Crystal & Space group & Case & Method & Remark & Result & observed \\
\hline
Sn3Ni3Ag & Cm, monoclinic & - & DFT-r2SCAN & - & density 8.788 g/cm³; mean distance to the nearest neighbour 2.572 Å; lattice constant a 12.04 Å; lattice constant b 4.025 Å; lattice constant c 5.274 Å; β of the conventional cell 108.8 ° & - \\
TiRaLi2Se4 & I-42m, tetragonal & - & DFT-PBEsol & - & density 4.779 g/cm³; mean distance to the nearest neighbour 2.568 Å; lattice constant a 7.012 Å; lattice constant c 8.532 Å; mean distance from the Ti site to its 4 nearest neighbours 2.386 Å & - \\
In4Al2N3P3 & P3m1 & - & DFT-r2SCAN & - & density 4.835 g/cm³; mean distance to the nearest neighbour 2.191 Å; lattice constant a 3.728 Å; lattice constant c 18.50 Å; mean distance from the P site to its 4 nearest neighbours 2.421 Å & - \\
V2CuS6 & C2/m, monoclinic & - & rev-vdW-DF2 & - & density 3.701 g/cm³; mean distance to the nearest neighbour 2.249 Å; lattice constant a 15.17 Å; lattice constant b 3.191 Å; lattice constant c 6.976 Å; β of the conventional cell 108.0 ° & - \\
MoTa2Ge2Si4 & C222, orthorhombic & - & DFT-r2SCAN & - & density 9.024 g/cm³; mean distance to the nearest neighbour 2.559 Å; lattice constant a 4.775 Å; lattice constant b 8.380 Å; lattice constant c 6.580 Å; mean distance from the Ta site to its 10 nearest neighbours 2.714 Å & - \\
LaScAg2Cd2As4 & P3m1 & - & DFT-HSE06 & - & density 6.764 g/cm³; mean distance to the nearest neighbour 2.744 Å; lattice constant a 4.326 Å; lattice constant c 27.99 Å; mean distance from the As site to its 7 nearest neighbours 2.829 Å & - \\
CaAsO3 & R-3, rhombohedral & - & DFT-r2SCAN & - & density 4.697 g/cm³; mean distance to the nearest neighbour 1.976 Å; lattice constant a 5.519 Å; lattice constant c 13.11 Å; mean distance from the As site to its 6 nearest neighbours 1.979 Å & - \\
BiIn3Ag12 & Im-3m, cubic & -1.2% uniaxial strain along [001] & DFT-r2SCAN & - & density 10.13 g/cm³; mean distance to the nearest neighbour 2.939 Å; shortest distance from In to its first shell of neighbours 2.929 Å; longest distance from In to its first shell of neighbours 3.010 Å; mean transverse strain 0.597 % & - \\
GaS & P6_3/mmc, hexagonal & started as wurtzite & DFT-PBEsol & doubtful & density 4.028 g/cm³; lattice constant a 4.373 Å & GaS (hexagonal (lamellar), P63/mmc): density = 3.86 g/cm³ \\
NiCoCl6 & R-3m, rhombohedral & - & rev-vdW-DF2 & - & density 3.252 g/cm³; mean distance to the nearest neighbour 2.246 Å; lattice constant a 10.19 Å; lattice constant c 16.89 Å & - \\
Pb2Rb2KCl8 & P-1, triclinic & - & DFT-r2SCAN & - & density 2.762 g/cm³; mean distance to the nearest neighbour 2.860 Å; lattice constant a 8.635 Å; lattice constant b 9.055 Å; lattice constant c 9.323 Å; mean distance from the Rb site to its 6 nearest neighbours 3.297 Å & - \\
NbSe2 & Pa-3, cubic & - & r²SCAN+D3(BJ) & - & density 6.481 g/cm³; mean distance to the nearest neighbour 2.609 Å; lattice constant a 6.359 Å; shortest distance from Nb to another atom 2.609 Å & NbSe2 (hexagonal, P63/mmc): density = 6.3 g/cm³ (298 K) \\
Cd2GeSe4 & I-42m & - & DFT-r2SCAN & - & density 5.056 g/cm³; mean distance to the nearest neighbour 2.452 Å; lattice constant a 6.171 Å; lattice constant c 10.58 Å; shortest distance from Cd to another atom 2.663 Å & - \\
SnAlTi4 & P-6m2, hexagonal & - & DFT-r2SCAN & - & density 5.373 g/cm³; mean distance to the nearest neighbour 2.696 Å; lattice constant a 4.642 Å; lattice constant c 5.585 Å; mean distance from the Al site to its 11 nearest neighbours 2.879 Å & - \\
Hg3Sn3Se5Te & P3m1, trigonal & - & DFT-PBEsol & - & density 8.152 g/cm³; mean distance to the nearest neighbour 2.905 Å; lattice constant a 4.173 Å; lattice constant c 19.99 Å; mean distance from the Hg site to its 6 nearest neighbours 2.907 Å & - \\
MoRuSi & P-6m2 & - & DFT-r2SCAN & - & density 8.957 g/cm³; mean distance to the nearest neighbour 2.523 Å; lattice constant a 4.151 Å; lattice constant c 2.796 Å; mean distance from the Si site to its 3 nearest neighbours 2.397 Å & - \\
Sn2In2AgLiSe8 & Imm2, orthorhombic & - & DFT-HSE06 & - & density 5.599 g/cm³; mean distance to the nearest neighbour 2.630 Å; lattice constant a 7.977 Å; lattice constant b 8.001 Å; lattice constant c 11.28 Å; mean distance from the In site to its 6 nearest neighbours 2.753 Å & - \\
Sn4Mn4YSm2 & Immm, orthorhombic & - & DFT-PBEsol & - & density 7.552 g/cm³; mean distance to the nearest neighbour 2.769 Å; lattice constant a 4.590 Å; lattice constant b 7.050 Å; lattice constant c 14.74 Å; mean distance from the Sm site to its 17 nearest neighbours 3.443 Å & - \\
Ni2PdNbSi4 & Pm, monoclinic & - & DFT-PBEsol & - & density 6.778 g/cm³; mean distance to the nearest neighbour 2.345 Å; lattice constant a 5.289 Å; lattice constant b 3.609 Å; lattice constant c 5.613 Å; β of the conventional cell 101.2 ° & - \\
Pt2TaS2Se4 & P3m1, trigonal & - & r²SCAN+rVV10 & - & density 8.230 g/cm³; mean distance to the nearest neighbour 2.490 Å; lattice constant a 3.597 Å; lattice constant c 17.13 Å; mean distance from the Pt site to its 6 nearest neighbours 2.469 Å & - \\
RbLiTeBr4Cl2 & C2 & - & DFT-PBEsol & - & density 3.353 g/cm³; mean distance to the nearest neighbour 2.685 Å; lattice constant a 6.780 Å; lattice constant b 11.93 Å; lattice constant c 7.484 Å; β of the conventional cell 91.97 ° & - \\
C3H12AlN & R3m & - & rVV10 & - & density 0.946 g/cm³; mean distance to the nearest neighbour 1.241 Å; lattice constant c 6.540 Å; mean distance from the Al site to its 3 nearest neighbours 1.607 Å & - \\
VAlNa2O4 & P2/m, monoclinic & - & DFT-r2SCAN & not the ground state & density 3.945 g/cm³; mean distance to the nearest neighbour 2.053 Å; lattice constant a 5.146 Å; lattice constant b 2.905 Å; lattice constant c 5.553 Å; β of the conventional cell 107.7 ° & - \\
Zr3S2Se2Te2 & P3m1, trigonal & P3m1 order with 26% unlike pairs & r²SCAN+D3(BJ) & - & density 5.124 g/cm³; mean distance to the nearest neighbour 2.717 Å; lattice constant a 3.715 Å; lattice constant c 40.72 Å & - \\
W5NbTa2 & Cmmm, orthorhombic & - & DFT-r2SCAN & - & density 17.25 g/cm³; mean distance to the nearest neighbour 2.773 Å; lattice constant a 6.414 Å; lattice constant b 12.85 Å; lattice constant c 6.419 Å & - \\
Mg3In2Ga3 & Immm & - & DFT-r2SCAN & - & density 5.185 g/cm³; mean distance to the nearest neighbour 2.948 Å; lattice constant a 4.228 Å; lattice constant b 4.266 Å; lattice constant c 18.18 Å; mean distance from the Ga site to its 12 nearest neighbours 3.050 Å & - \\
Ti2ZnMg3Si2O12 & P1, triclinic & - & DFT-r2SCAN & - & density 3.673 g/cm³; mean distance to the nearest neighbour 1.774 Å; lattice constant a 5.169 Å; lattice constant b 6.582 Å; lattice constant c 6.605 Å; mean distance from the Ti site to its 4 nearest neighbours 1.822 Å & - \\
Al3Pd4MgCa2 & P-4m2, tetragonal & - & DFT-r2SCAN & - & density 5.239 g/cm³; mean distance to the nearest neighbour 2.659 Å; lattice constant a 4.365 Å; lattice constant c 10.16 Å; mean distance from the Pd site to its first shell of neighbours 2.537 Å & - \\
MgRb2F2I2 & I4/mmm, tetragonal & - & DFT-PBEsol & - & density 4.451 g/cm³; mean distance to the nearest neighbour 2.642 Å; lattice constant a 4.573 Å; lattice constant c 17.38 Å; mean distance from the Mg site to its 4 nearest neighbours 2.287 Å & - \\
In3BAs2Sb2 & P3m1, trigonal & - & DFT-r2SCAN & - & density 5.528 g/cm³; mean distance to the nearest neighbour 2.526 Å; lattice constant a 4.263 Å; lattice constant c 14.29 Å; mean distance from the B site to its 4 nearest neighbours 2.424 Å & - \\
BiInKH & P3m1, trigonal & - & r²SCAN+rVV10 & - & density 5.331 g/cm³; mean distance to the nearest neighbour 2.334 Å; lattice constant a 4.684 Å; lattice constant c 5.964 Å; mean distance from the K site to its 3 nearest neighbours 2.770 Å & - \\
Li2InNaRb4Te4 & I-42m, tetragonal & - & DFT-PBEsol & - & density 3.922 g/cm³; mean distance to the nearest neighbour 3.255 Å; lattice constant a 7.198 Å; lattice constant c 16.41 Å; mean distance from the In site to its 4 nearest neighbours 3.176 Å & - \\